Simulation summary

DD-RSH-CAM run on tetragonal Li₄SSe (space group P4/mmm, no. 123) finished: calculated widest gap in the density of states around EF = 4.676 eV, calculated gap between the highest occupied and lowest unoccupied levels = 4.676 eV
GGA-PBEsol run on triclinic Tl₂Pb₂Se₃ (thallium lead selenide) (space group P1̄, no. 2), In_{Pb} center, site fraction 1/8 (remark: doubtful: the moment doesn't fit the electron count, so bands are partly filled on this k-mesh) finished: calculated widest gap in the density of states around EF = 0.274 eV, calculated gap between the highest occupied and lowest unoccupied levels = 0.000 eV
HSE run on ZrTi₂Sn₂Se₁₀ (zirconium titanium tin selenide), two-dimensional crystal finished: calculated widest gap in the density of states around EF = 0.862 eV, calculated gap between the highest occupied and lowest unoccupied levels = 0.862 eV
HSE run on tetragonal lead diselenide (PbSe₂) (space group I4/mcm, no. 140), S_{Se} center, site fraction 1/16 finished: calculated widest gap in the density of states around EF = 0.272 eV, calculated gap between the highest occupied and lowest unoccupied levels = 0.272 eV
GGA-PBEsol run on cubic lutetium stannate (Lu₂Sn₂O₇) (space group Fd3̄m, no. 227), La_{Lu} center, site fraction 1/8 finished: calculated widest gap in the density of states around EF = 2.726 eV, calculated gap between the highest occupied and lowest unoccupied levels = 2.726 eV
r²SCANh run on monoclinic GeS₂O₈ (space group C2/m, no. 12), P_{O} center (site 2 of 3), site fraction 1/24 finished: calculated widest gap in the density of states around EF = 1.965 eV, calculated gap between the highest occupied and lowest unoccupied levels = 1.796 eV, net magnetic moment of the simulation cell (spin only) = 1 μB, largest atomic spin magnetic moment = 0.330 μB
r²SCAN+D3(BJ) run on orthorhombic RbKAlF₅ (rubidium potassium aluminum fluoride) (space group Pmmm, no. 47) finished: calculated widest gap in the density of states around EF = 7.358 eV, calculated gap between the highest occupied and lowest unoccupied levels = 7.358 eV
HSEsol run on PbSnSe₂ (lead tin selenide), two-dimensional crystal finished: calculated widest gap in the density of states around EF = 1.248 eV, calculated gap between the highest occupied and lowest unoccupied levels = 1.248 eV